DFT results

aluminium nitride (AlN) (No. 186), ordered alloy formed by replacing 1 out of every 8 Al atoms with B, WZ structure, P3m1 Al7BN8 cell, charge state q = 0, tension ∥ [0001], other σij = 0
functional: DFT (r2SCAN)
remark: the structure may change to another form before the highest stress
d(B–N) of the most stretched bond at tensile strain ε = 11.6%: 2.784 Å
d(B–N) of the most stretched bond at tensile strain ε = 12.8%: 3.017 Å
d(B–N) of the most stretched bond at tensile strain ε = 13.4%: 3.132 Å
d(B–N) of the most stretched bond at tensile strain ε = 13.8%: 3.208 Å
d(B–N) of the most stretched bond at tensile strain ε = 14.1%: 2.992 Å